Simulation summary

amorphous Ga-Zn-O with Ga:Zn = 2:1, O atom (neighbours Ga at 1.89 Å (which has 4 O), Ga at 1.89 Å (3 O), Zn at 1.97 Å (4 O); 3.04 Å from the defect) at an O vacancy (charge +1; the missing O was bonded to 2 Ga and 1 Zn; nearest metals Ga at 1.8 Å, Zn at 1.9 Å, Ga at 2.2 Å, Ga at 2.7 Å and Zn at 3.3 Å) / LAK on r²SCAN geometries (remark: not checked against measurements; a learned potential made the glass; this form is never the stable one in HSE06) / Fermi contact coupling A<sub>iso</sub> of ¹⁷O: -44.5 MHz / principal value of A(¹⁷O) with the smallest magnitude: -34.3 MHz / ¹⁷O HFC tensor principal value of intermediate magnitude: -34.6 MHz / largest-magnitude principal component of the oxygen-17 hyperfine interaction: -64.7 MHz
amorphous In-Ga-Zn-O (In:Ga:Zn = 4:1:1), O atom (neighbours Zn at 1.83 Å (which has 3 O), In at 2.19 Å (6 O), In at 2.25 Å (5 O); 2.84 Å from the defect) at an O vacancy (charge +1; the missing O was bonded to 2 In, 1 Ga and 1 Zn; nearest metals Zn at 1.9 Å, Ga at 2.0 Å, In at 2.5 Å, In at 2.7 Å and Ga at 3.2 Å) / r²SCAN (remark: not checked against measurements; a learned potential made the glass; the structure isn't a minimum in HSE06; this form is never the stable one in HSE06) / Fermi contact coupling A<sub>iso</sub> of ¹⁷O: -22.2 MHz / principal value of A(¹⁷O) with the smallest magnitude: -9.8 MHz / ¹⁷O HFC tensor principal value of intermediate magnitude: -10.5 MHz / largest-magnitude principal component of the oxygen-17 hyperfine interaction: -46.2 MHz
amorphous In-Ga-Zn-O (In:Ga:Zn = 1:3:6), O atom (neighbours Ga at 1.84 Å (which has 4 O), Ga at 1.88 Å (3 O), Zn at 1.97 Å (4 O); 3.0 Å from the defect) at an O vacancy holding one H (charge 0; as H on metal; the missing O was bonded to 1 Ga and 3 Zn; nearest metals Zn at 1.6 Å, Ga at 1.8 Å, Zn at 2.2 Å, Zn at 2.7 Å and Zn at 3.5 Å) / r²SCAN (remark: not checked against measurements; a learned potential made the glass; this form is never the stable one in HSE06) / Fermi contact coupling A<sub>iso</sub> of ¹⁷O: -40.1 MHz / principal value of A(¹⁷O) with the smallest magnitude: -32.2 MHz / ¹⁷O HFC tensor principal value of intermediate magnitude: -32.4 MHz / largest-magnitude principal component of the oxygen-17 hyperfine interaction: -55.6 MHz
amorphous In-Zn-O with In:Zn = 2:1, O atom (neighbours Zn at 1.94 Å (which has 4 O), In at 2.05 Å (3 O), In at 2.14 Å (5 O); 4.84 Å from the defect) at an O vacancy holding one H (charge 0; as H on metal; the missing O was bonded to 2 In and 2 Zn; nearest metals Zn at 1.8 Å, Zn at 2.1 Å, In at 2.5 Å, In at 2.8 Å and In at 3.1 Å) / HSE06 on r²SCAN geometries (remark: not checked against measurements; a learned potential made the glass; it may ionize in a larger cell; this form is never the stable one in HSE06) / Fermi contact coupling A<sub>iso</sub> of ¹⁷O: -68.0 MHz / principal value of A(¹⁷O) with the smallest magnitude: -55.5 MHz / ¹⁷O HFC tensor principal value of intermediate magnitude: -55.8 MHz / largest-magnitude principal component of the oxygen-17 hyperfine interaction: -92.8 MHz